DFT results

With r2SCAN+rVV10 with HSE06 band edges, we obtain for a F-for-S substitution (F(S)) in PSSe₃Y (P1̄) (at the allowed chemical potentials that minimize its formation energy) a ΔH_f (E_F = E_VBM + E_g/2) of 1.40 eV.
With HSE06, we obtain for C₁₄H₁₆CoO₉ (P1̄) a calculated single-layer band gap of 3.70 eV.
With HSE06, we obtain for Sc on Al's site next to a vacancy of N in wurtzite AlN (P63mc) a complex binding energy (positive = bound) for Sc(Al)× + V(N)••• -> (Sc(Al)-V(N))••• of 0.25 eV, a complex binding energy (positive = bound) for Sc(Al)× + V(N)•• -> (Sc(Al)-V(N))•• of 0.50 eV, a complex binding energy (positive = bound) for Sc(Al)× + V(N)• -> (Sc(Al)-V(N))• of 0.42 eV, a complex binding energy (positive = bound) for Sc(Al)× + V(N)× -> (Sc(Al)-V(N))× of 1.03 eV, a complex binding energy (positive = bound) for Sc(Al)× + V(N)′ -> (Sc(Al)-V(N))′ of 1.57 eV and a complex binding energy (positive = bound) for Sc(Al)× + V(N)′′ -> (Sc(Al)-V(N))′′ of 1.83 eV.
With PBE0, we obtain for a defect pair of the Si vacancy and a Li interstitial (V(Si)–Liᵢ) in alpha-quartz O₂Si (P3₂21) (remark: v_Si(-3) may not be converged) a complex binding energy (positive = bound) for V(Si)′′′ + Liᵢ• -> (V(Si)-Liᵢ)′′ of 5.17 eV.
Calculations on the (101) surface of Np(P2S6)2 (I41/a) (ending in 2 S over S and P, from the bulk band edges) with r2SCAN yield an IP of 6.81 eV.
Calculations on a Li-for-Cd substitution (Li(Cd)) in BeCdP₄Si₂ (I4̄) with HSE06 yield a (0/-) thermodynamic transition level above the valence band edge of 0.05 eV and a (0/-) thermodynamic transition level below the conduction band edge of 2.01 eV.
Calculations on a Sb antisite on the Na site (Sb(Na)) in Ba₄NaO₁₂Sb₃ (Im3̄m) (at the allowed chemical potentials that minimize its formation energy) with r2SCAN with HSE06 band edges (remark: further charges may be stable) yield a ΔH_f (E_F = E_VBM + E_g/2) of -1.56 eV.
Calculations on a Ti-for-Nb substitution (Ti(Nb)) in 1:2 ordered perovskite Ba₃MgNb₂O₉ with HSE06 yield a (+/-) thermodynamic transition level above the valence band edge of 0.97 eV and a (+/-) thermodynamic transition level below the conduction band edge of 3.31 eV.